monoclinic HfO2, (Mg_Hf + F_i) complex by r²SCAN (remark: Mg_Hf–F_i can rearrange into a lower defect) → metastable (2-/3-) CTL above the VBM 1.29 eV